Computed values

With r²SCAN, we obtain for Ti11Co4Ga9 in Cmmm a saturation magnetisation μ_0M_s of 0.048 T and a P(E_F) of 20 %.

With r²SCAN+U, we obtain for NpInHgI6 in P312, no. 149 an E_VBM − E_VBM(opposite spin) of 0.12 eV and a fully spin-polarised energy range at the bottom of the conduction band of 0.07 eV.

With r²SCAN shifted to the HSE06 gap, we obtain for Ti4Sc2Ba6O17 in P6_3/mmc, no. 194 a real part of the refractive index at 589 nm with the electric field perpendicular to c of 2.05 and a refractive index for 589 nm light polarised parallel to the c-axis of 2.10.

Calculations on MgTiIrPt in F-43m with r²SCAN yield a per-atom electron population of the occupied Ti(3d) states of 2.8, an E_F-referenced center of mass of the occupied Ti 3d partial DOS of -3.16 eV, a per-atom electron population of the occupied Ir(5d) states of 8.3, an E_F-referenced center of mass of the occupied Ir 5d partial DOS of -3.27 eV, a per-atom electron population of the occupied Pt(5d) states of 9.1 and an E_F-referenced center of mass of the occupied Pt 5d partial DOS of -4.26 eV.

Calculations on Ga4PtPdSr2 in Amm2, no. 38 with r²SCAN yield a modulus of rigidity of 27.0 GPa, an elastic modulus of 70.5 GPa, a Poisson ratio of 0.31, a theoretical density of 7.21 g/cm3, a bulk modulus (K) of 57.7 GPa and a universal anisotropy index (5G_V/G_R + K_V/K_R − 6) of 0.98.

With HSE, we obtain for UCu2RbBr8 in P-1, no. 2 a calculated E_g of 0.2 eV.

With r²SCAN, we obtain for Be2Pt3Ce in P6/mmm, no. 191 an average partial charge on cerium by Bader partitioning of 1.67 e, an average partial charge on platinum by Bader partitioning of -1.60 e and an average partial charge on beryllium by Bader partitioning of 1.56 e.

Calculations on AlAu4Mg2Ba in R-3m, no. 166 with r²SCAN yield a mean atomic volume of 22 Å³ per atom.

With r²SCAN+U, we obtain for Ce3CmV4O16 in C222, no. 21 a mean Bader atomic volume of cerium of 17.0 Å^3, an average Bader volume of Cm of 16.6 Å^3, a mean Bader atomic volume of vanadium of 7.5 Å^3 and a mean Bader atomic volume of oxygen of 15.9 Å^3.

Calculations on NbSr2N3 in Cmc2_1, no. 36 with r²SCAN yield a modulus of rigidity of 32.0 GPa, an elastic modulus of 85.7 GPa, a Poisson ratio of 0.34, a theoretical density of 4.57 g/cm3, a bulk modulus (K) of 86.1 GPa and a universal anisotropy index (5G_V/G_R + K_V/K_R − 6) of 0.98.

With r²SCAN+rVV10, we obtain for PtCs2O2 in I4/mmm, no. 139 an E_form of -1.2 eV atom⁻¹.

Calculations on RhCoSb2 in P-3m1, no. 164 with r²SCAN yield an average partial charge on cobalt by Bader partitioning of -0.12 e, an average partial charge on rhodium by Bader partitioning of -0.54 e and an average partial charge on antimony by Bader partitioning of 0.33 e.

With r²SCAN, we obtain for Ba2InGa in Amm2 (remark: elastically unstable) a theoretical density of 5.06 g/cm3.

With r²SCAN, we obtain for Sc6C3As in P21/m a d_NN(Sc–C) of 2.22 Å and a d_NN(Sc–As) of 2.74 Å.

With r²SCAN, we obtain for AlZnRh2Co2Ti2 in P-4m2, no. 115 a log-log slope of magnetic moment versus volume of 2.20 and a bulk modulus (K) of 186 GPa.

Calculations on Zn4Au2Ba3 in C2/m, no. 12 with r²SCAN yield a small-sphere absorption in water over the 400–700 nm range of 37 μm²/μm³ and a small-sphere absorption in water over the 700–1350 nm range of 6.1 μm²/μm³.

With r²SCAN+rVV10, we obtain for CeH2Cl6 in C2/c, no. 15 an E_hull of 48 meV atom⁻¹, a cohesive energy per atom of 3.39 eV atom⁻¹ and a theoretical density of 2.70 g/cm3.

With r²SCAN, we obtain for RbHg2ScF8 in P-1 an electron effective mass along a direction 10° from [11−1] of 0.61 mₑ, an electron effective mass along a direction 13° from [1−10] of 0.80 mₑ and an electron effective mass along a direction 23° from [111] of 0.85 mₑ.

With r²SCAN+rVV10, we obtain for PaLi2Rb2S4 in C2/m, no. 12 a centroid of the occupied S 3p PDOS (E_VBM = 0) of -3.31 eV.

With r²SCAN, we obtain for Co4GdB in P6/mmm, no. 191 a mean atomic volume of 12 Å³ per atom.

With r²SCAN, we obtain for Cd4MgLi15 in P4/mmm, no. 123 a density of states at the Fermi level of 0.33 per eV per atom.

Calculations on GaMn6LaGe5 in Amm2, no. 38 with r²SCAN yield a maximum local spin magnetic moment μ_spin within a sphere of 3.57 μB and a total energy of the lowest non-AM ordering minus that of the lowest AM ordering of -54 meV per magnetic atom.

With r²SCAN, we obtain for potassium tetrafluoroaurate in I4/mcm, no. 140 a stiffness matrix element C11 of 34.9 GPa, a stiffness matrix element C12 of 20.6 GPa, a stiffness matrix element C13 of 24.0 GPa, a stiffness matrix element C33 of 46.8 GPa, a stiffness matrix element C44 of 13.4 GPa and a stiffness matrix element C66 of 13.6 GPa.

With r²SCAN, we obtain for SnAgTi in P6_3/mmc, no. 194 a mean atomic volume of 19 Å³ per atom.

Calculations on MnC12N4H8Se2Cl2 in P-1 with r²SCAN+rVV10 yield a B/G of 2.16, a longitudinal elastic wave velocity (v_l) of 3.47 km s⁻¹, a shear-wave speed c_s of 1.86 km s⁻¹, an average speed of sound of 2.08 km s⁻¹, a Θ_D of 269 K and a minimum lattice thermal conductivity κ_min of 0.76 W/(m K).

With r²SCAN+U, we obtain for TiScO3 in R-3, no. 148 a stiffness matrix element C15 of 17.0 GPa.

With r²SCAN, we obtain for ZnCuRhBa in R3m, no. 160 a mean Bader atomic volume of barium of 29.6 Å^3, a mean Bader atomic volume of rhodium of 24.5 Å^3, a mean Bader atomic volume of copper of 17.9 Å^3 and a mean Bader atomic volume of zinc of 18.2 Å^3.

Calculations on Sr3Al2ZrO8 in P-3m1 with r²SCAN yield a modulus of rigidity of 58.9 GPa, an elastic modulus of 150 GPa, a Poisson ratio of 0.28, a theoretical density of 4.56 g/cm3, a bulk modulus (K) of 113 GPa and a universal anisotropy index (5G_V/G_R + K_V/K_R − 6) of 0.39.

With r²SCAN, we obtain for ZnRh3Y3 in Cmcm, no. 63 an Y 4d projected DOS at the Fermi level (states/eV per Y atom) of 0.68, a Rh 4d projected DOS at the Fermi level (states/eV per Rh atom) of 0.38 and a Zn 3d projected DOS at the Fermi level (states/eV per Zn atom) of 0.014.

Calculations on Fe7MnCaSr7O24 in R3m, no. 160 with r²SCAN+U yield a Mn NQCC (absolute value) of 0.818 MHz and a highest-frequency Mn NQR line of 0.246 MHz.

Calculations on Mg2PoSe in I-42d, no. 122 with r²SCAN+rVV10 shifted to the HSE06 gap yield a long-wavelength refractive index of 2.33, a high-frequency dielectric constant of 5.44, a n at 589 nm of 2.52, a Δn (long-wavelength limit) of 0.002, a refractive-index anisotropy at 589 nm of 0.027 and a direct absorption onset at α = 1 μm⁻¹ of 2.51 eV.

With r²SCAN, we obtain for TbYCu2O4 in P-3m1 an E_form of -2.6 eV atom⁻¹.